DFT results

SCAN+rVV10 gives CuZnAs (P63mc) a DOS within ~0.4 eV of EF of 0.093 states/eV per atom.

HSE06 hybrid DFT gives the Au(Sn) defect in F5 Ga1 Sn1 (#15) (substitution level 1/4) a calculated maximum bandgap in the neighbourhood of the Fermi energy of 2.958 eV, a calculated ε(lowest unoccupied) − ε(highest occupied) of 1.394 eV, a net magnetic moment of the simulation cell (spin only) of 1 μB and a max. atomic spin moment ms of 0.630 μB.

DFT (PBEsol) gives Pd3 Se2 Tl2 (#166) a formation energy from the elements of -0.35 eV atom⁻¹.

r2SCAN meta-GGA gives In2 Mg5 Rh1 (#38) a Mg–neighbour distance averaged over the 12 closest atoms of 3.015 angstrom.

r2SCAN meta-GGA predicts that a neutral Na vacancy (4-fold site) in Na2CaP2O7 (P-1) (48-atom cell) has a net magnetic moment of the simulation cell (spin only) of 1 μB and a max. atomic spin moment ms of 0.110 μB.

MACE-MPA-0 (machine-learned potential) gives an As1 W1(110) slab (#109) (t_film = 4.7 Å) a surface energy of 0.84 J/m^2.

DFT (PBEsol) gives the Tl(Cd) defect (site 1 of 5) in Cd5 S1 Te4 (#8) (substitution level 1/15) (remark: doubtful) a substitution energy E_sub of 1.12 eV.

DFT-LDA gives a Ge3 O4(010) slab (#55) (t_film = 8.4 Å) a conduction band minimum below the vacuum level of 4.08 eV.

HSE06 hybrid DFT gives a neutral P vacancy in CaMgPO4F (C2/c) (48-atom cell, from the pure elements) (remark: doubtful: it includes the strain energy of another functional's geometry) a defect formation enthalpy ΔHf of 13.80 eV.

DFT (PBEsol) predicts that Ca2 Ga1 In3 Zn4 (#115) has a DOS within ~0.4 eV of EF of 0.354 states/eV per atom.

HSE06 hybrid DFT gives the neutral V(Si) defect (site 5 of 7) in Si (silicon) (#17) (72-site supercell, all Δμ = 0 relative to the elemental phases) a defect formation enthalpy ΔHf of 3.90 eV.

DFT (PBEsol) gives Rb2Na4AsP (Pmm2) an isotropic shear modulus μ (Hill approximation) of 9.20 GPa, an E_VRH of 23.21 GPa, a highest zone-center phonon frequency of the computed cell of 217.3 1/cm, an alloy formation enthalpy from the Pmmn parent compounds RbNa₂P and RbNa₂As of 0.850 meV/atom, a Poisson's ratio from the Hill-averaged bulk and shear moduli of 0.261 and a polycrystalline P-wave velocity of 3.353 km/s.